First-principles data

compound; space group; system; method; relative volume change [%]
trigonal Ga3B3N5As; #156; external pressure of 2 GPa; r2SCAN+rVV10; -1.562
ζ′-Ag2Ga; -; external pressure of 3 GPa; PBEsol; -2.549
CsVMo2O8; P-3m1; at 8 GPa; PBEsol; -15.73
La2GaScO6; P4/mmm; at 10 GPa; LDA; -4.498
tetragonal Ag2InTaO5; #99; external pressure of 5 GPa; r2SCAN; -4.519
trigonal FeBN2; #164; external pressure of 4 GPa; rev-vdW-DF2; -7.043
trigonal SnReSe4; #164; external pressure of 0.5 GPa; rev-vdW-DF2; -1.314
tetragonal ordered Sn0.2Ge0.8Te; #139; external pressure of 4 GPa; PBE; -7.113